We ran DFT-LDA on delta-WC and found that its DOS within ~0.2 eV of EF is 0.151 states/eV per atom and its avg. Fermi velocity vF is 5.181 10⁵ m/s.